{"compound": "amorphous In65Zn25Si10 oxide", "method": "r²SCAN with HSE06's shift", "remark": "a learned potential made the glass", "n (λ = 633 nm)": 2.048}
{"compound": "amorphous Co45B35Fe20", "method": "r2SCAN", "remark": "a learned potential made the glass", "ρ [g/cm^3]": 7.597, "mean coordination number": 11.8, "mean bond length [Å]": 2.341, "formation energy relative to the pure elements [eV per atom]": -0.0368}
{"compound": "non-crystalline W₀.₆₃Mo₀.₂₂B₀.₁₅", "method": "r2SCAN", "remark": "a learned potential made the glass", "ρ [g/cm^3]": 15.54, "mean coordination number": 12.4, "mean bond length [Å]": 2.786, "formation energy relative to the pure elements [eV per atom]": 0.249}
{"compound": "Hf₀.₅₄Ta₀.₂₅La₀.₂₁O₂.₀₂ glass", "method": "r2SCAN", "remark": "a learned potential made the glass", "zero-frequency dielectric constant": 20.8}
{"compound": "Ge₀.₄₅Te₀.₃₅Se₀.₂ glass", "method": "r²SCAN with HSE06's shift", "remark": "a learned potential made the glass; this method failed a lab check: Tauc gap, between like materials", "calculated Tauc gap [eV]": 0.382}
{"compound": "Ta₀.₆₈Zr₀.₁₅Ba₀.₀₉Si₀.₀₈O₂.₂₅ glass", "method": "r²SCAN with HSE06's shift", "remark": "a learned potential made the glass", "calculated Tauc gap [eV]": 4.78, "n (λ = 633 nm)": 2.040}
{"compound": "Si-C glass (24 at.% C, balance Si, ρ = 2.331 g/cm³)", "method": "r²SCAN+rVV10", "remark": "a learned potential made the glass", "Young's modulus E [GPa]": 138, "mean bond length [Å]": 2.171, "formation energy relative to the pure elements [eV per atom]": 0.294, "p [GPa]": -5.0}
{"compound": "amorphous Hf65Mg18Ta17 oxide", "method": "r²SCAN+rVV10", "remark": "a learned potential made the glass", "ρ [g/cm^3]": 8.477, "Young's modulus E [GPa]": 138, "average cation CN": 6.08, "mean bond length [Å]": 2.072, "formation energy relative to the pure elements [eV per atom]": -3.50}
{"compound": "Al₀.₃₉Hf₀.₃₇Mg₀.₂₄O₁.₅₇ glass", "method": "r2SCAN", "remark": "a learned potential made the glass", "zero-frequency dielectric constant": 13.4}
{"compound": "Sn₀.₄Ga₀.₂₃In₀.₁₉Zr₀.₁₈O₁.₇₉ glass", "method": "r²SCAN with HSE06's shift", "remark": "a learned potential made the glass", "n (λ = 633 nm)": 2.032}
{"compound": "amorphous C81Si19 at 2.140 g/cm³", "method": "r²SCAN+rVV10", "remark": "a learned potential made the glass", "Young's modulus E [GPa]": 191, "mean coordination number": 3.27, "mean bond length [Å]": 1.651, "formation energy relative to the pure elements [eV per atom]": 0.550, "p [GPa]": -3.8}
{"compound": "Si₀.₅₉Al₀.₃Zr₀.₁₁O₁.₈₅ glass", "method": "r²SCAN with HSE06's shift", "remark": "a learned potential made the glass", "calculated Tauc gap [eV]": 5.56, "n (λ = 633 nm)": 1.587}
{"compound": "Al₀.₇₇Zr₀.₂₃O₁.₆₁ glass", "method": "r²SCAN with HSE06's shift", "remark": "a learned potential made the glass", "calculated Tauc gap [eV]": 5.56, "n (λ = 633 nm)": 1.834}
{"compound": "Ta₀.₄₃Hf₀.₃₂Al₀.₂₅O₂.₀₉ glass", "method": "r²SCAN with HSE06's shift", "remark": "a learned potential made the glass", "calculated Tauc gap [eV]": 4.95, "n (λ = 633 nm)": 2.006}
{"compound": "Ta₀.₅₂Ge₀.₄₈O₂.₂₆ glass", "method": "r²SCAN+rVV10", "remark": "a learned potential made the glass", "ρ [g/cm^3]": 5.779, "Young's modulus E [GPa]": 74.2, "average cation CN": 4.88, "mean bond length [Å]": 1.867, "formation energy relative to the pure elements [eV per atom]": -2.43}
{"compound": "B₀.₇Na₀.₃O₁.₂ glass", "method": "r²SCAN with HSE06's shift", "remark": "a learned potential made the glass", "calculated Tauc gap [eV]": 6.79, "n (λ = 633 nm)": 1.502}
{"compound": "Si₀.₇₅Ta₀.₂₅O₂.₁₂ glass", "method": "r2SCAN", "remark": "a learned potential made the glass", "energy of formation (E_form) [eV per atom]": -2.931}
{"compound": "magnesium silicon oxynitride glass (Si/(Mg+Si) = 0.5, N/(N+O) = 0.28)", "method": "r2SCAN", "remark": "a learned potential made the glass", "energy of formation (E_form) [eV per atom]": -2.375}
{"compound": "amorphous Si57N36C7 at 2.691 g/cm³", "method": "r2SCAN", "remark": "a learned potential made the glass", "zero-frequency dielectric constant": 12.4}
{"compound": "amorphous Si67Ca33 oxynitride with 33% N", "method": "r²SCAN with HSE06's shift", "remark": "a learned potential made the glass", "calculated Tauc gap [eV]": 5.17, "n (λ = 633 nm)": 1.749}
{"compound": "Ge₀.₂₈Te₀.₆₂Se₀.₁ glass", "method": "r²SCAN with HSE06's shift", "remark": "a learned potential made the glass", "n (λ = 1550 nm)": 4.145}
{"compound": "In₀.₅₇Ga₀.₃₃Sn₀.₁Ox glass", "method": "r2SCAN", "remark": "a learned potential made the glass", "zero-frequency dielectric constant": 14.9}
{"compound": "Ge₀.₃₂Te₀.₅₃S₀.₁₅ glass", "method": "r²SCAN with HSE06's shift", "remark": "a learned potential made the glass", "n (λ = 1550 nm)": 4.109}
{"compound": "Hf₀.₅₆Al₀.₃₇Si₀.₀₇O₁.₈₁ glass", "method": "r²SCAN with HSE06's shift", "remark": "a learned potential made the glass", "calculated Tauc gap [eV]": 5.64, "n (λ = 633 nm)": 1.936}